{"formula": "RhFeSrAs2", "sg": "#119", "case": "neutral As antisite on the Fe site (As_Fe), simulation box of 25 atoms", "xc": "DFT-HSE06", "density of states within about 0.4 eV of the Fermi energy [states/eV per atom]": 0.360}
{"formula": "Cu2MgSiSTe3", "sg": "#8", "xc": "PET-OMAD-S+D3(BJ) (machine-learned potential)", "bulk elastic modulus [GPa]": 63}